DFT results

Task: estimate the LAK ΔSCF on r²SCAN geometries result for an O atom (of a hydroxyl; neighbours Zn at 1.97 Å (which has 4 O), Zn at 2.05 Å (4 O), In at 2.22 Å (5 O); H at 0.984 Å; 0.98 Å from the defect) at an O vacancy holding two H (charge +2; as one H on metal and a hydroxyl; the missing O was bonded to 3 Ga; nearest metals Ga at 1.6 Å, Ga at 2.1 Å, Ga at 2.7 Å, Ga at 2.9 Å and In at 3.4 Å) in a-InGaZnO4 (cooling rate 3 K/ps) (remark: a learned potential made the glass; includes a lasting rearrangement of the glass; without the cell's charged background, about 0.2 eV higher per unit of positive charge).
Answer: ΔBE(O 1s) relative to the O mean in the defect-free film 1.38 eV